Calculated properties

When PdB4 [R-3m] is calculated with DFT-r2SCAN, the D(E) averaged from about 0.2 eV below to about 0.2 eV above EF is 0.113 states/eV per atom, the ħω_p (directional average) is 5.090 eV, the bare in-plane plasma frequency ωp,ab is 4.695 eV, the Drude ħω_p (c-axis component) is 5.798 eV, the ρ0λ averaged over transport directions is 16.20 10⁻¹⁶ Ω m² and the ρλ figure of merit for basal-plane transport is 18.55 10⁻¹⁶ Ω m². We ran DFT-r2SCAN on BaEu4Cd [P4/mmm] (on the lattice of BaEu4Y) (remark: doubtful: it relaxed to a cell whose proportions differ from the given one's by over 8%) and found that its D(E) averaged from about 0.2 eV below to about 0.2 eV above EF is 1.423 states/eV per atom, its degree of spin polarisation around EF is 47.14 % and its highest spin magnetic moment among all atomic sites is 7.484 Bohr magnetons. We ran DFT-HSE06 on In2AsAlSb4 [Pm] and found that its D(E) averaged from about 0.2 eV below to about 0.2 eV above EF is 0.033 states/eV per atom. When RhAl5 [P4/mmm] is calculated with rMS-RPBEl, the D(E) averaged from about 0.2 eV below to about 0.2 eV above EF is 0.353 states/eV per atom. We ran DFT-PBEsol on AuSbS [Pmn21] and found that its D(E) averaged from about 0.2 eV below to about 0.2 eV above EF is 0.218 states/eV per atom. We ran LDA (VWN) on Y2AlSi2 [Immm] (under biaxial strain of +1% in the (001) plane, other dimensions fixed) and found that its D(E) averaged from about 0.2 eV below to about 0.2 eV above EF is 0.507 states/eV per atom. When SrAg2PtGe [I4mm] is calculated with DFT-HSE06, the D(E) averaged from about 0.2 eV below to about 0.2 eV above EF is 0.391 states/eV per atom. We ran DFT (LDA) on ordered Sn0.75Ge0.25 [Fm-3m] (remark: doubtful: the k-mesh, or the interpolation on it, may be too coarse) and found that its D(E) averaged from about 0.2 eV below to about 0.2 eV above EF is 0.500 states/eV per atom and its avg. Fermi velocity vF is 12.82 10⁵ m/s. We ran DFT-HSE06 on SrZn2Al2 [P4/mmm] and found that its D(E) averaged from about 0.2 eV below to about 0.2 eV above EF is 0.262 states/eV per atom, its arithmetic mean of the Voigt and Reuss shear moduli is 46.48 GPa, its Hill-averaged Young's modulus is 109.6 GPa, its elastic stiffness coefficient c11 is 126.6 GPa, its elastic stiffness coefficient c12 is 5.21 GPa and its elastic stiffness coefficient c13 is 37.64 GPa. We ran HSE12s on TaPt2S3Se3 [P3m1] and found that its D(E) averaged from about 0.2 eV below to about 0.2 eV above EF is 0.205 states/eV per atom. When B1 TaC (under biaxial strain of -1.5% in the (110) plane, other dimensions fixed) is calculated with MS-PBEl, the D(E) averaged from about 0.2 eV below to about 0.2 eV above EF is 0.294 states/eV per atom, the avg. Fermi velocity vF is 10.03 10⁵ m/s, the E_strained − E_unstrained is 12.97 meV/atom and the average of the two in-plane principal stresses (tension taken as positive) is -12.93 GPa. We ran rev-vdW-DF2 on CrB-type NbB ([001], [010] shear strain component = +3%) and found that its D(E) averaged from about 0.2 eV below to about 0.2 eV above EF is 0.242 states/eV per atom, its avg. Fermi velocity vF is 5.905 10⁵ m/s, its E_strained − E_unstrained is 6.020 meV/atom and its τ_shear is 5.560 GPa. We ran r2SCAN+rVV10 on MoW3 [P4/mmm] and found that its D(E) averaged from about 0.2 eV below to about 0.2 eV above EF is 0.440 states/eV per atom and its avg. Fermi velocity vF is 5.943 10⁵ m/s. When VWIrNi [Pmmm] is calculated with vdW-DF-cx, the D(E) averaged from about 0.2 eV below to about 0.2 eV above EF is 0.593 states/eV per atom and the avg. Fermi velocity vF is 4.664 10⁵ m/s. When TaV2W3 [Amm2] is calculated with DFT-r2SCAN, the D(E) averaged from about 0.2 eV below to about 0.2 eV above EF is 0.821 states/eV per atom, the ħω_p (directional average) is 6.337 eV and the ρ0λ averaged over transport directions is 7.162 10⁻¹⁶ Ω m². When SrPtAs [I41md] is calculated with WC, the D(E) averaged from about 0.2 eV below to about 0.2 eV above EF is 0.397 states/eV per atom. When La2InGe3Al4 [Amm2] is calculated with DFT-PBEsol, the D(E) averaged from about 0.2 eV below to about 0.2 eV above EF is 0.466 states/eV per atom, the arithmetic mean of the Voigt and Reuss shear moduli is 14.31 GPa, the Hill-averaged Young's modulus is 40.23 GPa, the Poisson's ratio (Voigt–Reuss–Hill average) is 0.405, the vL (polycrystal) is 3.974 km/s and the vt (polycrystal) is 1.586 km/s. We ran PBEsol+SOC on AuCoP [P4/nmm] and found that its D(E) averaged from about 0.2 eV below to about 0.2 eV above EF is 0.814 states/eV per atom. When Co4Rh [I4/m] (-1% (001) biaxial strain) is calculated with DFT-PBEsol, the D(E) averaged from about 0.2 eV below to about 0.2 eV above EF is 1.298 states/eV per atom, the degree of spin polarisation around EF is -48.24 % and the highest spin magnetic moment among all atomic sites is 1.746 Bohr magnetons. We ran HISS on TiPtAl2 [Fm-3m] and found that its D(E) averaged from about 0.2 eV below to about 0.2 eV above EF is 0.273 states/eV per atom, its degree of spin polarisation around EF is 64.38 % and its highest spin magnetic moment among all atomic sites is 1.757 Bohr magnetons. When Mn2FeIn [F-43m] is calculated with DFT-PBEsol (remark: not the ground state), the D(E) averaged from about 0.2 eV below to about 0.2 eV above EF is 0.959 states/eV per atom, the avg. Fermi velocity vF is 1.578 10⁵ m/s, the degree of spin polarisation around EF is 31.44 %, the arithmetic mean of the Voigt and Reuss shear moduli is 20.89 GPa, the Hill-averaged Young's modulus is 60.04 GPa and the elastic stiffness coefficient c11 is 160.6 GPa. We ran DFT-HSE06 on GaBiS2 [P2/c] and found that its D(E) averaged from about 0.2 eV below to about 0.2 eV above EF is 0.084 states/eV per atom. When Sr2PdSn3 [Cm] is calculated with rev-vdW-DF2, the D(E) averaged from about 0.2 eV below to about 0.2 eV above EF is 0.440 states/eV per atom. When rock-salt TiN [Fm-3m] is calculated with DFT-PBEsol, the D(E) averaged from about 0.2 eV below to about 0.2 eV above EF is 0.399 states/eV per atom, the avg. Fermi velocity vF is 7.349 10⁵ m/s, the ħω_p (directional average) is 7.913 eV and the ρ0λ averaged over transport directions is 5.957 10⁻¹⁶ Ω m². As measured, TiN (Fm-3m) has a plasma energy of 7 eV. When ordered Zr0.5Ti0.5PdSi2 [P4mm] is calculated with BLYP, the D(E) averaged from about 0.2 eV below to about 0.2 eV above EF is 0.666 states/eV per atom. When AlZn3 [R-3m] is calculated with r2SCAN-L, the D(E) averaged from about 0.2 eV below to about 0.2 eV above EF is 0.290 states/eV per atom and the avg. Fermi velocity vF is 13.60 10⁵ m/s. When Zr2RuIn [P4/mmm] is calculated with AM05, the D(E) averaged from about 0.2 eV below to about 0.2 eV above EF is 0.799 states/eV per atom. When Au3Pd [P63/mmc] is calculated with DFT-HSE06, the D(E) averaged from about 0.2 eV below to about 0.2 eV above EF is 0.259 states/eV per atom. We ran DFT-HSE06 on Mg2ZnIn [Cmmm] (remark: doubtful) and found that its D(E) averaged from about 0.2 eV below to about 0.2 eV above EF is 0.271 states/eV per atom. When VS2 [R-3m] (on the lattice of NbS2) is calculated with LDA (VWN), the D(E) averaged from about 0.2 eV below to about 0.2 eV above EF is 0.623 states/eV per atom, the avg. Fermi velocity vF is 1.858 10⁵ m/s, the degree of spin polarisation around EF is 23.32 % and the highest spin magnetic moment among all atomic sites is 0.791 Bohr magnetons. When Mo6PtRh [Pm-3] is calculated with WC (remark: doubtful), the D(E) averaged from about 0.2 eV below to about 0.2 eV above EF is 1.115 states/eV per atom. When W [Pm-3n] (+1% uniaxial strain along [110]) is calculated with DFT-HSE06, the D(E) averaged from about 0.2 eV below to about 0.2 eV above EF is 0.261 states/eV per atom, the E_strained − E_unstrained is 1.569 meV/atom and the σ (uniaxial, tension positive) is 3.203 GPa.